Computed values

Formula; Symmetry; Functional; V/N [Å³/atom]
Li3AlGa2S6; Cm, No. 8; PBEsol; 17.6
HfTa4C2N2; C2/m, No. 12; SG4; 11.9
BaSr2Pd2; Cmc21, No. 36; PET-MAD-S 1.6 (machine-learned potential); 34.3
FrCuAs; C2/m, No. 12; r²SCAN; 32.6
HgZn2S3; P3m1, No. 156; PBEsol; 21.1
LiSc2Ni; P4/mmm, No. 123; GAM; 18.8
PtAl2In2Ga; P-4m2, No. 115; PBEsol; 20.2
Ba2ZrTaO6; Fm-3m, No. 225; HSE06; 14.2
Hf4TiMoSi4; P4/m, No. 83; PET-OMat-S (machine-learned potential); 17.0
Ag7Cu3; Amm2; PBEsol; 15.1
Y3AuZn2Al2Ga; Amm2, No. 38; r²SCAN; 20.2
CsCaSbCl6; P312; MACE-MPA-0 (machine-learned potential); 39.5
TaTi2WMo2; P4/mmm, No. 123; EAM (force field); 16.5
Cs2ThI4Br2; I4/mmm, No. 139; PBEsol; 44.1
Pt2CuAl; I4/mmm, No. 139; MACE-MPA-0 (machine-learned potential); 14.1
CuIn6Sb2; P-62m, No. 189; MACE-MPA-0 (machine-learned potential); 26.3